Calculated properties

## wurtzite AlN (space group P63mc), Al vacancy defect next to a Si dopant on an Al site (VAl–SiAl), charge -1, spin 1/2, about C1 symmetry, nucleus: Al with 4 N at 1.86 to 1.89 Å, 1.88 Å from the atom with the most spin
PBEsol on HSE06 geometries results
²⁷Al quadrupolar coupling constant: -4.13 MHz
net unpaired spin inside the atomic Voronoi polyhedron: 0.005 electrons

## α-Al2O3 (space group R-3c), Ga dopant on an Al site next to a C dopant on an O site (GaAl–CO), charge 0, spin 1, about C1 symmetry, nucleus: Al with 5 O at 1.82 to 2.05 Å and 1 C at 2.13 Å, 2.13 Å from the atom with the most spin
HSE06 results
²⁷Al quadrupolar coupling constant: 3.38 MHz
electric field gradient asymmetry parameter: 0.82
net unpaired spin inside the atomic Voronoi polyhedron: 0.066 electrons
s-orbital spin population in the atom's PAW sphere: 0.008 electrons
spin-up minus spin-down p occupation in the atom's PAW sphere: 0.021 electrons
d contribution to the site's PAW-sphere spin magnetisation: 0.015 electrons